Simulation summary

Calculations on Pt(i)^{0} in La2Pt4Al3Si (space group P-4m2, tetragonal) (30-atom supercell, elemental reference states) with HSE (remark: doubtful: it includes the strain energy of another functional's geometry) yield a defect formation energy of 0.4 eV.
Calculations on N(i)^{0} in Mg3Y3IrPt2 (space group P31m, trigonal) (27-atom supercell, elemental reference states) with DFT-LDA (remark: doubtful: it includes the strain energy of another functional's geometry) yield a defect formation energy of -2.2 eV.